DFT results

## amorphous In-Ga-Zn oxide (In:Ga:Zn = 3:1:2), Zn atom (bonded to 4 O and 1 H; to 5 O without the defect; 1.95 Å from the defect) at an O vacancy holding one H (charge +1; as H on metal; the missing O was bonded to 1 In and 3 Zn; nearest metals Zn at 2.0 Å, In at 2.1 Å, Zn at 2.4 Å, Zn at 2.5 Å and Zn at 3.4 Å)
LAK on r2SCAN geometries results
remark: such values missed their lab check; a learned potential made the glass; the sign means little, as η is near 1
zinc-67 quadrupolar coupling C_Q: 10.7 MHz

## the second intermediate in the aqueous cleavage of the Sc-N bond of Sc(OH)2(H2O)-NHSc(OH)2(H2O) (a cluster model of ScN) by H2O2 (keeping its O-O bond), 3 further explicit waters, etchant at 1 mol/L, a path on which the metal first binds the new group; at this point: with the bond whole and a new group other than water on the metal
B3LYP-D4/C-PCM results
internuclear distance of the scissile Sc–N bond to the leaving group: 2.220 Å